First-principles data

At the r2SCAN ΔSCF on r2SCAN+rVV10 geometries level, a Si atom (bonded to 3 H and Si; 1.5 Å above the adsorbate-free surface's top heavy atom) of intact adsorbed Si2H6 on fluorinated m-HfO<sub>2</sub>(-111) slab with 18.3 F atoms per nm² of surface (0.76 nm⁻² coverage) (remark: not checked against measurements; the surface is metastable, as it has a lower form) shows a chemical shift ΔE<sub>b</sub> of the silicon 2p3/2 binding energy relative to silicon bonded to 3 hydrogen atoms and to silicon in Si<sub>2</sub>H<sub>6</sub> vapour of 0.05 eV, a ΔBE_initial-state(Si 2p3/2) vs. Si bonded to 3 H and Si in Si<sub>2</sub>H<sub>6</sub>(g) of 1.20 eV and a final-state contribution to the Si 2p3/2 core-level shift relative to Si bonded to 3 H and Si in gas-phase Si<sub>2</sub>H<sub>6</sub> of -1.15 eV.